DFT results

When a Ga atom (bonded to 4 O at 1.81 to 1.87 Å) (the higher in coupling of 2 such) in amorphous In-Ga oxide (In:Ga = 1:5) (defect-free, quenched sample 6) is calculated with r2SCAN (remark: such values missed their lab check; a learned potential made the glass), the C_Q (e²qQ/h) of ⁷¹Ga is -14.5 MHz and the quadrupolar asymmetry parameter ηQ is 0.57.
We ran ωB97M(2) with measured sublimation enthalpies and rev-vdW-DF2's formation energy of the solid on the reaction MoF5(g) + 39/4 SiH2Cl2(g) → MoSi2(s) + 5/4 SiF4(g) + 13/2 SiHCl3(g) + 13/2 H2(g) (remark: the same calculation in ωB97M-V missed its lab check) and found that its ΔHr at 298 K is -9.16 eV.